production of SH⁻ plus Se(SH) by dissociative attachment of a free electron to vapor-phase Se(SH)2 by ωB97M-V//ωB97X-D3(BJ) (remark: not checked against measurements) -> thermodynamic energy threshold E_thr at 0 K -0.13 eV
InGaZnO4 in #10, Mg atom occupying a Zn lattice site complexed with a Zn-on-Ga antisite defect (Mg_Zn–Zn_Ga), Ga and Zn ordered in rows, charge 0, spin 1/2, about C1 symmetry, nucleus: In with 6 O at 2.16 to 2.21 Å, 4.61 Å from the atom with the most spin by r²SCAN on HSE06 geometries (remark: the isotropic part lacks core polarization) -> indium-115 isotropic HFC constant -12.6 MHz, b(¹¹⁵In) (A∥ = a + 2b) 0.43 MHz
bare Mo(110) slab, full inhibitor layer of butyltrihydroxysilane (bound by Si(nBu)(OH)3 → SiC4H11O3* + ½ H2), surface cell area 1.54 nm², 5.2 molecules nm⁻² by r²SCAN+rVV10 (remark: its electronic state is in doubt; some protons have moved) -> work function (WF) 2.52 eV
solid Ga(C3H9As)I3 (C3H9As has SMILES C[As](C)C), molecular crystal, space group P-1 by r²SCAN+rVV10//rev-vdW-DF2 (remark: the same calculation in rev-vdW-DF2 missed its lab check on differences between like compounds; melting and decomposition are ignored) -> common logarithm of the equilibrium vapor pressure in Pa at 25 °C -2.6, common logarithm of the equilibrium vapor pressure in Pa at 100 °C 1.1, common logarithm of the equilibrium vapor pressure in Pa at 150 °C 2.9, common logarithm of the equilibrium vapor pressure in Pa at 200 °C 4.2, sublimation temperature at 1 Torr vapor pressure 400 K
amorphous In-Zn oxide (In:Zn = 1:5), Zn atom (bonded to 4 O at 1.84 to 2.11 Å), defect-free, quenched sample 2 by r2SCAN meta-GGA (remark: such values missed their lab check; a learned potential made the glass; the sign means little, as η is near 1) -> ⁶⁷Zn quadrupole coupling constant (C_Q) -31.2 MHz, electric-field-gradient (EFG) asymmetry η 0.94
Si2H6(ads) → 2 SiH3(ads) on Ru(0001) with 11.8 preadsorbed Si atoms per nm², periodic surface cell of 1.02 square nanometres by r²SCAN+rVV10//rev-vdW-DF2 (remark: the same calculation in rev-vdW-DF2 missed its lab check on clean surfaces' barriers; the surface itself rearranges; the layer rearranges into a lower form than its reference; the layer has a lower arrangement that the search missed; a lower path, on which other bonds change too, may exist) -> reverse barrier referenced to the products adsorbed separately 2.63 eV
gaseous CH3CF2, name: 1,1-difluoroethyl radical by ωB97X-D3(BJ) -> net charge on each F atom from Hirshfeld population analysis -0.08 e, Hirshfeld atomic charge of the C with no bonds to H 0.10 e, stockholder (Hirshfeld) charge on the CH3 group 0.07 e, Hirshfeld spin population ρ_spin of each F 0.11, spin population from Hirshfeld analysis on the carbon atom carrying no hydrogen 0.67, Hirshfeld spin population of the CH3 fragment 0.12
a free-standing (100) film of 6 cation layers cut from monoclinic (P21/c) Hf0.5Zr0.5O2, Hf and Zr in alternate planes, with 2 HF taken up on each face per 27 Å² cell by one-shot HSE06 on r²SCAN+rVV10 orbitals and geometries (remark: not checked against measurements; sensitive to the arrangement of H; the k-mesh can miss a band edge) -> E_vac − E_VBM averaged over both surfaces 8.69 eV, mean electron affinity of the two faces 3.06 eV, calculated band gap (counting any surface states) 5.6 eV
reaction CHClBr2(g) → CHBr2(g) + Cl(g) by ωB97M-V//ωB97X-D3(BJ) (remark: not checked against measurements) -> bond dissociation energy (BDE) at 0 K 3.21 eV
XeF2 on defective single-layer MoS2 (unsupported), with 1 in 16 S sites of the top S layer vacant, not dissociated, surface concentration 0.72E14 cm-2 by r²SCAN+rVV10 (remark: not checked against measurements; at best metastable, as a reacted form is lower in r2SCAN+rVV10) -> E_ads (negative for stable adsorption) -0.33 eV
a-HfO2 with a surface OH coverage of 6.7 per nm², reaction [C4H9S]* + HfCp2Me2 → Me* + [C4H9S]Hf(C5H5)2Me (HfCp2Me2 = bis(cyclopentadienyl)dimethylhafnium) at a full inhibitor layer of butanethiol (bound by BuSH + OH* → C4H9S* + H2O; 3.3 per nm²), surface cell area 1.19 nm², p = 10 Pa by transition-state theory on ωB97M-V//r²SCAN+rVV10 (remark: not checked against measurements; an unconfirmed saddle; one patch of a glass that a learned potential made; the separated products may be too high; with estimated vibrations) -> log10 of the site-normalised net rate (s⁻¹) at 150 °C, parallel reactions not considered -8.1, log10 of the site-normalised net rate (s⁻¹) at 250 °C, parallel reactions not considered -7.1, log10 of the site-normalised net rate (s⁻¹) at 350 °C, parallel reactions not considered -6.4
isolated Re⁰–Pt⁰ atom pair, lowest-energy state found, with respect to the isolated atoms by scalar-relativistic Hartree-Fock (remark: not checked against measurements) -> energy relative to the separated atoms at R = 0.45 Å 7692.2 eV, energy relative to the separated atoms at R = 0.5 Å 5388.7 eV, energy relative to the separated atoms at R = 0.6 Å 2734.8 eV, energy relative to the separated atoms at R = 0.7 Å 1502.7 eV, energy relative to the separated atoms at R = 0.8 Å 862.0 eV, energy relative to the separated atoms at R = 0.9 Å 508.8 eV